First-principles data

According to r2SCAN+D3(BJ), a neutral S-on-Se antisite defect (next to 3 Hf) in Hf1 S2 Se2 Ta1 (space group P3m1) (24 atoms/cell) has a density of states within about 0.4 eV of the Fermi energy of 0.338 states/eV per atom.

At the SevenNet-0 (machine-learned potential) level, La substituting for Mg in MgCd3Zn2O6 (space group Pm) (1 in 4) shows a substitution energy of -2.00 eV.